1. Al3BAs4 (space group P-43m): PBE mass per unit volume 3.877 g/cm³, mean NN distance 2.285 Å, a 5.514 Å, average bond length from B to its 4 closest atoms 2.176 Å, average bond length from Al to its 4 closest atoms 2.466 Å
2. HfGeSi4N8 (space group Pm): PBE mass per unit volume 4.708 g/cm³, mean NN distance 1.773 Å, a 7.952 Å, b-axis lattice constant 3.032 Å, c 7.987 Å, cell angle beta (conventional cell) 119.4 °
3. YGaO3 (space group R-3c): PBEsol mass per unit volume 6.278 g/cm³, mean NN distance 2.013 Å, a 5.430 Å, c 12.84 Å, average bond length from Ga to its 6 closest atoms 1.966 Å
4. Co2TiSnO6 (space group R3): PBEsol mass per unit volume 5.979 g/cm³, mean NN distance 1.963 Å, a 5.126 Å, c 13.93 Å, average bond length from Co to its 6 closest atoms 2.076 Å
5. Ac4O4BrCl3 (space group I4mm): r2SCAN mass per unit volume 7.264 g/cm³, mean NN distance 2.755 Å, a 6.041 Å, c 14.51 Å, average bond length from Cl to its 13 closest atoms 3.430 Å, average bond length from Br to its 13 closest atoms 3.446 Å
6. Ta2V2C3N (space group Fmm2): PBE mass per unit volume 10.29 g/cm³, mean NN distance 2.161 Å, a 5.572 Å, b-axis lattice constant 5.899 Å, c 10.09 Å, average bond length from N to its 6 closest atoms 2.191 Å
7. Al5GaSb2As4 (space group P3m1): PBEsol mass per unit volume 4.148 g/cm³, mean NN distance 2.493 Å, a 4.130 Å, c 20.27 Å, average bond length from Ga to its 4 closest atoms 2.501 Å, average bond length from Al to its 4 closest atoms 2.539 Å
8. Ag2PdH4 (space group I4/mmm): PBE mass per unit volume 7.109 g/cm³, mean NN distance 1.863 Å, a 5.178 Å, c 5.683 Å, average bond length from Ag to its 8 closest atoms 2.322 Å
9. GaAlO3 (space group R-3c): PBEsol mass per unit volume 5.208 g/cm³, mean NN distance 1.843 Å, a 4.951 Å, c 13.04 Å, average bond length from Ga to its 3 closest atoms 1.826 Å
10. Li2TaNbO6 (space group R3): PBE mass per unit volume 5.874 g/cm³, mean NN distance 1.940 Å, average bond length from Ta to its 6 closest atoms 2.013 Å, average bond length from Nb to its 6 closest atoms 2.012 Å
11. K4AgAuBiSb (space group Cm): PBE mass per unit volume 4.582 g/cm³, mean NN distance 3.172 Å, average bond length from Sb to its 2 closest atoms 2.707 Å, average bond length from Bi to its 2 closest atoms 2.794 Å
12. PdPtGe2 (space group Pmn21): PBEsol mass per unit volume 11.59 g/cm³, mean NN distance 2.485 Å, a 3.640 Å, b-axis lattice constant 5.731 Å, c 6.138 Å, average bond length from Pt to its 10 closest atoms 2.726 Å
13. Mg2SiGeO6 (space group Cm): PBEsol mass per unit volume 4.215 g/cm³, mean NN distance 1.817 Å, a 10.89 Å, b-axis lattice constant 2.876 Å, c 6.390 Å, cell angle beta (conventional cell) 105.0 °
14. Ga7AlSb2PAs5 (space group Pm): PBEsol mass per unit volume 5.082 g/cm³, mean NN distance 2.448 Å, a 7.046 Å, b-axis lattice constant 4.067 Å, c 13.48 Å, cell angle beta (conventional cell) 100.0 °
15. Al4AsP3 (space group Pm): PBE mass per unit volume 2.574 g/cm³, mean NN distance 2.357 Å, a 6.807 Å, b-axis lattice constant 3.931 Å, c 7.024 Å, cell angle beta (conventional cell) 108.8 °
16. Nb8C7N (space group P-3m1): PBE mass per unit volume 7.818 g/cm³, mean NN distance 2.225 Å, a 6.197 Å, c 5.373 Å, average bond length from N to its 6 closest atoms 2.257 Å, average bond length from C to its 6 closest atoms 2.234 Å